Simulation summary

1. gas-phase ligand exchange Cu(acac)2 + AlH(CH3)2 → CuH(acac) + Al(acac)(CH3)2, acac: acetylacetonate: PBE0-D3(BJ)//ωB97X-D3(BJ) (remark: not checked against measurements) transition-state enthalpy at 298 K (relative to the separated reactants, doublet path, step 2 of 2) -113.7 kJ/mol